Simulation summary

Formula	Symmetry	System	Method	Result	experiment
CoBiF₆	P4₂/mcm, #132	-	r2SCAN+U	net magnetization 0.00 Bohr magnetons per atom	-
Fe₂GeO₅	P1̄, #2	-	r²SCAN	net magnetization 0.00 Bohr magnetons per atom	-
AgNiF3	Cmcm	-	r²SCAN	average volume per atom 12.0 Å3/atom	-
BiBaO₂Br	P4/mmm, #123	-	HSE	calculated band-gap energy 2.02 eV	-
Co₂RbSb₂	I4/mmm, #139	-	r2SCAN+rVV10	heat of formation -0.09 eV per atom	-
Bi₉In₂Cd₇La₂	Cm, #8	-	r²SCAN	net magnetization 0.00 Bohr magnetons per atom	-
Cr₂FeLiO₇	C2, #5	-	r2SCAN+U	average volume per atom 11.5 Å3/atom	-
CsRhAuAs	P4/nmm	-	GGA-PBE	heat of formation -0.46 eV per atom	-
LaPO4	Cmcm	-	r²SCAN	mass per unit volume 4.62 g/cm^3; E_coh per atom 6.39 eV per atom	LaPO4 (monazite, P21/c): density 5.08 g/cm³ (calculated from cell)
defect chalcopyrite HgGa2S4	I-4	-	GGA-PBE	mass per unit volume 4.69 g/cm^3; decomposition energy ΔE_d (compound minus competing phases) -29 meV per atom; E_coh per atom 3.08 eV per atom	density 4.95 g/cm³ (chalcopyrite type)
MgYbO₂	R3̄m, #166	-	LDA	net magnetization 0.00 Bohr magnetons per atom	-
Zr₂N₂Se(112̄0) slab	P3̄m1, #164	against: water	band alignment in DD-RSH-CAM (as a correction to r2SCAN)	energy offset E_CBM − E(H⁺/H₂) at pH 7 (DD-RSH-CAM, vacuum scale) 0.77 eV; energy of the water oxidation level at pH 7 relative to the DD-RSH-CAM valence band maximum -0.82 eV; min(HER margin, OER margin) at pH = 7 with the DD-RSH-CAM functional -0.82 eV	-